Crystal  Space group  System  Theory  Remark  Result
lithium cobalt titanium oxide (Li2CoTiO4)  No. 12  -  PBE  -  B0 117 GPa
NiCu2  Fm-3m  (111) surface, 19.0 Å film  r2SCAN  doubtful: it includes the strain energy of another functional's geometry  γ_surf 1.2 J m-2
W2Mo2S3Se5  P3m1  neutral S-on-Mo antisite (next to 6 Se), 36-atom cell, from the pure elements  PET-OMat-S+D3(BJ) (machine-learned potential)  -  defect formation energy 4.5 eV
GaAlAsSb  P3m1  (11-20) surface, 8.5 Å film  LDA  -  theoretical minimum vertical band gap 1.048 eV
HgSiN2 (11-20)  No. 156  4.7 Å film  LDA  doubtful: it includes the strain energy of another functional's geometry  γ_surf 0.8 J m-2
barium strontium fluoride (Ba3SrF8)  No. 221  -  PBEsol  -  polycrystalline longitudinal elastic wave velocity vl 4.559 km s⁻¹; polycrystalline shear wave velocity 2.375 km s⁻¹; elastic Debye temperature θD 299.8 K
calcium zirconium sulfide (CaZrS3)  No. 62  -  LDA  doubtful: it includes the strain energy of another functional's geometry  E_form -1.9 eV per atom
Al2SeS  No. 160  2D form, 1 layer  HSE06@PBE  -  theoretical band-gap energy 2.8 eV
tungsten chromium molybdenum nitride (W4CrMoN6)  No. 1  -  PET-OMat-S (machine-learned potential)  -  Voigt–Reuss–Hill shear modulus 134.0 GPa; isotropic Young's modulus in the Voigt–Reuss–Hill (VRH) scheme 356.1 GPa; highest Γ-point phonon frequency of the simulation cell 622.6 1/cm; energy of mixing ΔE_mix (reference states: W2MoN3 and W2CrN3, both in space group Cm) -2.776 meV/atom; Hill-averaged Poisson ratio 0.329; polycrystalline longitudinal elastic wave velocity vl 6.277 km s⁻¹
1T-VS2  -  -  LDA  -  E_form -1.1 eV per atom
tantalum niobium nitride (TaNbN2)  No. 25  neutral Nb on the Ta site (Nb_Ta), 32-atom cell  PBE  -  density of states within about 0.4 eV of the Fermi energy 0.093 states/eV per atom
Al3In  Pm-3m  -  r2SCAN  -  density of states within about 0.4 eV of the Fermi energy 0.417 states/eV per atom
barium tin lead oxide (Ba2SnPbO6)  No. 87  -  PBE  -  CBM effective mass 0.33 mₑ
Sb4S3Te3  -  neutral S vacancy (3-fold site) in a sheet, 20-atom cell  r2SCAN+D3(BJ)  -  conduction band minimum below the vacuum level 4.5 eV
zirconium nitride (Zr2N)  No. 136  O replacing N (O_N), 1 in 8  LDA  doubtful: it includes the strain energy of another functional's geometry  substitution energy E_sub -1.5 eV
strontium calcium copper oxide (SrCaCu2O4)  No. 123  neutral vacant Ca site (Va_Ca), 32-atom cell  PBEsol  -  density of states within about 0.4 eV of the Fermi energy 0.355 states/eV per atom
Ru-Cu-Al compound RuCuAl4  No. 97  (100) face, 5.9 Å film  LDA  doubtful: it includes the strain energy of another functional's geometry  γ_surf 2.0 J m-2
titanium vanadium silicide (TiVSi4)  No. 11  (010) face, 5.3 Å film  PBE  -  density of states within about 0.2 eV of the Fermi energy 0.591 states/eV per atom
barium gallium arsenide (BaGa2As2)  No. 14  (010) face, 20.2 Å film  PBE  -  γ_surf 0.7 J m-2
Al2GaAs3  P3m1  (11-20) surface, 8.0 Å film  SCAN  -  ionisation energy 5.5 eV
C  Fd-3m  (111) surface, 12.3 Å film, hydrogen-capped  PBEsol  -  conduction band minimum below the vacuum level 0.8 eV
Ti2AlC MAX phase  -  -  LAK  -  density of states within about 0.4 eV of the Fermi energy 0.331 states/eV per atom
Mo2TeS3  -  sheet  SCAN  -  conduction band minimum below the vacuum level 4.0 eV
B1 HfC (001)  -  11.5 Å film  vdW-DF2  -  density of states within about 0.2 eV of the Fermi energy 0.148 states/eV per atom